Simulation summary

hydroxylated α-Al2O3(0001) slab carrying 15.3 bridging OH groups per square nanometer of surface, O atom (in C4H10AlO4; bonded to H and O; accepting an H bond from O, donating an H bond to O) of the adsorbed product of the step O-AlMe(OiPr)* + O3 → O-AlMe(OCMe2-OOOH)* (earlier: AlMe2(OiPr) monomer binds at O-H and loses Me as CH4), θ = 0.73 nm⁻²
functional: r2SCAN ΔSCF on r2SCAN+rVV10 geometries
remark: its lab check passed, but had no case like this; the product may have lower forms
initial-state part of the O 1s shift (relative to the substrate's own line): 2.86 eV

silanol-terminated SiO2 (α-cristobalite, (101) face) with 4.9 single ≡Si–OH sites per nm², O atom (in C10H28GeO2SbSi2; bonded to C and Ge; accepting an H bond from O; one of 2 alike) of the adsorbed product of the step O-Ge(OEt)3* + Sb(SiMe3)3 → O-Ge(OEt)2(Sb(SiMe3)2)* + SiMe3(OEt) (earlier: Ge(OEt)4 binds at O-H and loses OEt as EtOH), θ = 0.61 nm⁻²
functional: r2SCAN ΔSCF on r2SCAN+rVV10 geometries
remark: its lab check passed, but had no case like this; the product may have lower forms
initial-state part of the O 1s shift (relative to the substrate's own line): 0.26 eV

hydroxylated hexagonal La2O3(0001) with a surface OH concentration of 10.0 × 10¹⁴ cm⁻², surface O atom (bonded to 2 H and 2 La; donating an H bond to O; 0.1 Å above the adsorbate-free surface's top heavy atom) beside reacted SiMe3Cl (split into C3H9Si (on O) and Cl (on La)), θ = 0.83 nm⁻²
functional: r2SCAN ΔSCF on r2SCAN+rVV10 geometries
remark: its lab check passed, but had no case like this; one of several forms of this termination; the surface is metastable, as it has a lower form; the substrate's O line converged slowly; other products may be lower
initial-state part of the O 1s shift (relative to the substrate's own line): 2.62 eV

SiO2/Si(111), O atom (bonded to 2 Si at 1.62 to 1.66 Å with an angle of 136°; 3.6 Å from the defect's centre; 0.5 Å into the amorphous SiO2 from the interface) at a Si dangling bond (backed by three Si, a centre of the Pb family) (charge 0; spin moment 1 μB; 1.1 Å into the Si from the interface) in a stack
functional: PBEsol ΔSCF on HSE06 geometries
remark: atoms' shifts narrowly missed their lab check; one small model of the interface
initial-state part of the O 1s shift (relative to the same atom without the defect): -0.02 eV
final-state (screening) part of the O 1s shift (relative to the same atom without the defect): -0.01 eV

aminated monoclinic HfO2(001), with 3.8 bridging NH2 and 3.8 bridging OH per nm², O atom (in HO2; bonded to H and O; donating an H bond to O) of reacted O3 (split into HO2 (with H from the slab, on Hf) and H2NO (with NH2 from the slab, with no bond to the surface)), coverage 0.95 per nm²
functional: r2SCAN ΔSCF on r2SCAN+rVV10 geometries
remark: its lab check passed, but had no case like this; the surface is metastable, as it has a lower form; other products may be lower
initial-state part of the O 1s shift (relative to the substrate's own line): 1.80 eV

SiO2 on a 4H-SiC(1-100) substrate, O atom (bonded to 2 Si at 1.60 to 1.61 Å with an angle of 155°; 5.3 Å from the defect's centre; 6.1 Å into the amorphous SiO2 from the other interface) at an O vacancy (charge +1; spin moment 1 μB; 4.6 Å into the amorphous SiO2 from the interface) in a stack
functional: PBEsol ΔSCF on HSE06 geometries
remark: atoms' shifts narrowly missed their lab check; one small model of the interface; atoms move off their sites
initial-state part of the O 1s shift (relative to the same atom without the defect): 0.14 eV
final-state (screening) part of the O 1s shift (relative to the same atom without the defect): 0.00 eV